Relaxed structures from a DFT study of the aqueous cleavage of the Si-Ge bond of SiH-Ge at a corner of a ten-atom cage cut from silicon and capped with H, as on a (111) face, with Si elsewhere (a cluster model of SiGe) by HF2⁻; 3 further explicit waters

They can include metastable forms and fragments. Learned potentials proposed many of the starting structures.

The reactants' complex (2 F, 1 Ge, 23 H, 3 O and 9 Si atoms, charge -1, singlet), relaxed in B3LYP-D4 in a continuum of water:
38
pbc="F F F"
Si -1.587 2.227 -2.535
Si -1.769 1.21 -0.427
Si -2.331 -1.048 -0.731
Si -0.662 -2.133 -1.972
Si -0.461 -1.091 -4.065
Si 0.098 1.172 -3.784
Si 2.144 1.359 -2.647
Si 1.979 0.358 -0.531
Si 0.286 1.432 0.686
Ge 1.44 -1.956 -0.835
F -1.365 1.459 4.652
F -2.207 -0.366 3.568
O -0.32 -2.078 2.863
O 2.101 -1.025 3.576
O 1.352 1.324 4.932
H -1.263 3.672 -2.374
H -2.884 2.13 -3.262
H -2.839 1.887 0.362
H -2.496 -1.719 0.588
H -3.632 -1.138 -1.452
H -1.022 -3.569 -2.157
H -1.746 -1.195 -4.812
H 0.59 -1.773 -4.871
H 0.212 1.825 -5.121
H 3.22 0.7 -3.439
H 2.502 2.798 -2.504
H 3.278 0.484 0.192
H 0.195 0.867 2.054
H 0.611 2.881 0.809
H 1.389 -2.692 0.522
H 2.54 -2.631 -1.687
H -1.782 0.568 4.118
H -1.04 -1.434 3.082
H -0.345 -2.174 1.899
H 2.576 -0.808 2.76
H 1.237 -1.406 3.277
H 1.62 0.514 4.443
H 0.379 1.372 4.82

The products' complex (2 F, 1 Ge, 23 H, 3 O and 9 Si atoms, charge -1, singlet), relaxed in B3LYP-D4 in a continuum of water:
38
pbc="F F F"
Si 0.757 1.767 -0.451
Si 1.936 0.32 0.968
Si 3.522 -0.758 -0.387
Si 2.536 -1.926 -2.168
Si 1.063 -0.559 -3.379
Si -0.495 0.525 -1.997
Si -2.014 -0.981 -1.007
Si -1.619 -1.343 1.285
Si 0.57 -1.206 2.135
Ge 1.378 -3.844 -1.342
F -1.598 0.577 1.413
F -1.702 -3.082 1.226
O -0.757 2.315 3.361
O -2.102 4.484 2.124
O -3.155 2.543 0.479
H 1.769 2.545 -1.229
H -0.065 2.758 0.287
H 2.707 1.139 1.953
H 4.455 0.264 -0.944
H 4.343 -1.708 0.418
H 3.612 -2.406 -3.085
H 1.858 0.472 -4.109
H 0.367 -1.385 -4.407
H -1.251 1.475 -2.87
H -2.042 -2.234 -1.814
H -3.362 -0.356 -1.168
H -2.765 -1.268 2.23
H 0.507 -0.698 3.539
H 1.271 -2.521 2.203
H 0.766 -4.654 -2.506
H 0.243 -3.429 -0.395
H -2.539 3.855 1.498
H -2.598 1.785 0.774
H -2.914 2.683 -0.449
H -1.18 3.134 3.023
H -1.021 1.638 2.705
H 2.341 -4.771 -0.569
H -2.824 4.85 2.656

An intermediate (2 F, 1 Ge, 23 H, 3 O and 9 Si atoms, charge -1, singlet), relaxed in B3LYP-D4 in a continuum of water:
38
pbc="F F F"
Si 2.645 0.07 1.176
Si 1.523 1.838 0.12
Si 2.451 2.156 -2.012
Si 2.09 0.209 -3.262
Si 3.359 -1.474 -2.242
Si 2.46 -1.881 -0.113
Si 0.218 -2.562 -0.316
Si -1.243 -0.785 -0.774
Si -0.781 1.407 -0.077
Ge -0.237 -0.388 -3.077
F -2.148 -1.137 0.917
F -4.792 2.106 0.301
O -2.827 1.068 4.06
O -4.186 0.31 1.814
O -0.907 -0.71 3.248
H 2.103 -0.154 2.545
H 4.086 0.424 1.326
H 1.707 3.08 0.93
H 1.79 3.327 -2.657
H 3.902 2.482 -1.896
H 2.574 0.417 -4.662
H 3.303 -2.734 -3.038
H 4.797 -1.094 -2.124
H 3.232 -2.975 0.551
H 0.159 -3.543 -1.441
H -0.139 -3.319 0.919
H -2.557 -1.071 -1.414
H -1.42 1.769 1.221
H -1.319 2.361 -1.091
H -0.38 -1.629 -4.022
H -0.977 0.732 -3.882
H -4.521 1.361 0.934
H -3.771 0.666 2.642
H -2.452 1.958 3.983
H -3.475 -0.251 1.415
H -2.076 0.454 3.859
H -1.325 -0.951 2.388
H -0.864 -1.536 3.751

An intermediate (2 F, 1 Ge, 23 H, 3 O and 9 Si atoms, charge -1, singlet), relaxed in B3LYP-D4 in a continuum of water:
38
pbc="F F F"
Si -0.156 -3.845 0.777
Si -1.609 -3.124 -0.916
Si -0.421 -2.846 -2.923
Si 1.23 -1.205 -2.672
Si 2.704 -2.022 -1.043
Si 1.591 -2.3 1.006
Si 0.757 -0.247 1.79
Si -1.431 0.297 1.117
Si -2.712 -1.181 -0.19
Ge 0.301 0.95 -1.986
F -1.377 4.695 -0.02
F -2.265 0.329 2.575
O -0.861 4.103 2.643
O 1.759 3.765 1.847
O 0.836 4.043 -0.675
H 0.399 -5.186 0.437
H -0.894 -3.982 2.066
H -2.66 -4.169 -1.114
H -1.394 -2.442 -3.98
H 0.096 -4.192 -3.321
H 2.001 -1.147 -3.956
H 3.317 -3.33 -1.422
H 3.835 -1.073 -0.819
H 2.556 -2.805 2.031
H 0.788 -0.27 3.283
H 1.679 0.841 1.362
H -1.563 1.708 0.68
H -3.274 -0.44 -1.353
H -3.878 -1.621 0.637
H -0.353 0.209 -0.69
H -1.035 0.777 -2.847
H 0.854 3.809 2.245
H 2.061 2.858 2.006
H -1.199 4.285 1.742
H 0.8 3.152 -1.114
H -1.334 3.308 2.934
H 1.282 3.892 0.204
H -0.429 4.407 -0.34
